Simulation summary

Within ωB97X-D3(BJ), gaseous CoMe(CO)3⁺ (doublet, cation of: tricarbonyl(methyl)cobalt) is found to have a Hirshfeld spin population on each carbonyl ligand of -0.01.

the reaction Al(N(CH3)2)2I* → Al(N(CH3)2)I* + N(CH3)2* on Al-terminated θ-CuAl2(001) was studied in RPBE//rev-vdW-DF2 (remark: this method puts whole depositions too far uphill), where its reaction energy (each species adsorbed separately) equals 0.04 eV.